crystal & symmetry & theory & V$_{zz}$ at the Ga nucleus [×10²¹ V/m²] & electric field gradient asymmetry η at the gallium nucleus & absolute value of the nuclear quadrupole coupling constant of gallium [MHz] & highest NQR transition frequency for Ga [MHz] & V$_{zz}$ at the N nucleus [×10²¹ V/m²] & electric field gradient asymmetry η at the nitrogen nucleus \\
\hline
GaFe$_{2}$MoN & P4/mmm & DFT-r2SCAN & 6.21 & 0.00 & 25.7 & 12.8 & -2.17 & 0.00 \\